DFT (LDA) gives the tantalum niobium nitride TaNbN₂ (space group P6̄m2) (remark: doubtful: it includes the strain energy of another functional's geometry) an energy relative to the Amm2 order with 58% unlike pairs of -0.264 meV/atom.